| compound | case | method | remark | spacing between the last plane of the lower Mo and the terminal MoO2 plane [Å] | shortest Mo-O distance across the bottom MoO2/Mo interface [Å] | shortest Mo-Mo distance (between the lower Mo and the MoO2) [Å] |
|---|---|---|---|---|---|---|
| bcc Mo(110) / 15 atomic planes of O-terminated monoclinic MoO2(010) / bcc Mo(110) junction | listed from the bottom up, matched at 12:3:12 surface cells, strained by up to 2.8%, each crystal's close-packed rows turned from the last one's by 12° then 12° | r2SCAN | an idealized interface; a layer is distorted or partly rebuilt | 1.38 | 2.05 | 2.64 |